amorphous In-Ga-Zn oxide (In:Ga:Zn = 2:3:1), O atom (bonded to 2 Ga; to 2 Ga and 1 Zn without the defect; 3.49 Å from the defect) at interstitial H (charge -1; as H on metal; nearest metals Ga at 1.7 Å, Zn at 1.7 Å, Ga at 2.5 Å, In at 3.5 Å and In at 3.6 Å)
functional: r2SCAN
remark: such values missed their lab check; a learned potential made the glass; usually not the lowest form at this charge; includes a lasting rearrangement of the glass
¹⁷O quadrupolar coupling constant C_Q: -6.23 MHz
EFG tensor asymmetry: 0.63

amorphous Ga-Zn oxide (Ga:Zn = 1:1), O atom (bonded to 1 Ga and 2 Zn; to 1 Ga and 3 Zn without the defect; 2.36 Å from the defect) at interstitial H (charge +1; as a hydroxyl; nearest metals Ga at 2.4 Å, Zn at 2.6 Å, Ga at 2.7 Å, Zn at 2.9 Å and Ga at 3.1 Å)
functional: HSE06 on r2SCAN geometries
remark: such values missed their lab check; a learned potential made the glass
¹⁷O quadrupolar coupling constant C_Q: 5.00 MHz

amorphous gallium-zinc oxide (2:1 Ga:Zn), O atom (bonded to 2 Ga and 1 Zn at 1.83 to 1.96 Å) (the higher in coupling of 2 such), non-defective cell, melt-quench realization 8
functional: r2SCAN with semicore states
remark: such values missed their lab check; a learned potential made the glass
¹⁷O quadrupolar coupling constant C_Q: 5.54 MHz

amorphous indium-gallium oxide (3:1 In:Ga), O atom (bonded to 3 In and 1 Ga at 1.88 to 2.30 Å), non-defective cell, melt-quench realization 8
functional: LAK on r2SCAN geometries
remark: such values missed their lab check; a learned potential made the glass
¹⁷O quadrupolar coupling constant C_Q: -2.22 MHz